Computed values

Cu [Fm-3m], B trapped at a vacancy, B next to 12 Cu by r²SCAN -> B vibrational energy ħω (lowest of three modes, frozen host lattice) 13 meV, intermediate ħω of the three localized B modes in a rigid host lattice 13 meV, highest vibrational mode energy ħω of B (host atoms fixed) 13 meV
wurtzite Ga0.75Sc0.25N with Gd on 8.33% of the cation sites, stress-free, one quasi-random Ga32Sc12Gd4N48 cell by PBEsol (remark: the same calculation in HSE06 missed its lab check; 4f levels left out) -> theoretical band gap (counting any defect levels) 2.2 eV
low-density amorphous form of SiO2, reaction Si-O + H2O → Si-OH + H-O of one molecule with one Si-O bond, scission of a representative 1.63 Å bond, with 4 O around the attacked silicon and 2 Si subtending 127° at the leaving oxygen by transition-state theory on r2SCAN+rVV10 (remark: not checked against measurements; the glass is a bond-switching model; may be several orders of magnitude too high; no tunnelling or back reaction) -> log₁₀ k (k in s⁻¹, from the reactant complex, 25 °C) -19.8, log10 of the rate in s⁻¹, normalized per bond, at the equilibrium gas loading for 1 bar and 25 °C -19.8
reaction Ir(Me-amd)(CO)2* → Ir(CH3NC(CH3)NCH2)(CO)2* + H* on Ir(111), Me-amd: N,N'-dimethylacetamidinate by harmonic transition-state theory on r2SCAN+rVV10//rev-vdW-DF2 (remark: the same calculation in rev-vdW-DF2 missed its lab check on barriers; the barrier may be too low, as DFT didn't follow the whole path) -> 200 °C forward rate constant, log10(k/s⁻¹) 6.9, 300 °C forward rate constant, log10(k/s⁻¹) 7.3, 400 °C forward rate constant, log10(k/s⁻¹) 7.6, lg(k_rev/s⁻¹) at 300 °C, site-normalised, unit coverages 4.3, log10 of the reaction probability per incident gas molecule at 300 °C 0.0
pristine Mo(110), ordered monolayer of the phosphonic acid C10H6F17O3P (R-PO(OH)2 → RPO3* + H2, R = 1H,1H,2H,2H-perfluorodecyl), Γ = 2.38 molecules nm⁻², 1/cell by rev-vdW-DF2 (remark: this kind of calculation missed its lab check; such tilts were far too large) -> cant angle of the chains from the surface normal 54 deg
silicon [Fd-3m], C_Si at the extrinsic Frank partial, Burgers vector 1/3⟨111⟩, line along ⟨110⟩, fault plane (111), core structure: 5/7 ring, with every atom fourfold, one defect per 15.4 Å of line by HSE06 on r2SCAN geometries (remark: the same calculation in r2SCAN missed its lab check) -> dislocation binding energy for a Fermi level 0.19 eV above the valence band maximum, positive if attractive 1.69 eV, dislocation binding energy for a Fermi level 0.8 eV above the valence band maximum, positive if attractive 1.69 eV
MgF2(110), reaction Mg(PMe3)* + 2 F* → Mg vacancy + MgF2(PMe3)(g) at a top Mg atom (originally bonded to 5 F), 1.58 nm² cell by ωB97M-V//r2SCAN+rVV10 (remark: not checked against measurements) -> etch product desorption energy 6.30 eV
4H-silicon carbide, substitutional Mo on the Si site (Mo_{Si}), quasi-cubic Si site, spin moment 0 μB in charge state +2 and 1 μB in charge state +1 by HISS (remark: such values missed their lab check) -> Franck–Condon relaxation energy in charge state +2 after a vertical transition from charge state +1 0.37 eV, dimensionless Huang–Rhys coupling constant S for the defect relaxing in charge state +2 from its charge +1 geometry 4.4, effective phonon frequency ħΩ for charge state +2 in the +2/+1 configuration coordinate diagram 78 meV, Franck–Condon relaxation energy in charge state +1 after a vertical transition from charge state +2 0.38 eV, dimensionless Huang–Rhys coupling constant S for the defect relaxing in charge state +1 from its charge +2 geometry 4.5, effective phonon frequency ħΩ for charge state +1 in the +2/+1 configuration coordinate diagram 77 meV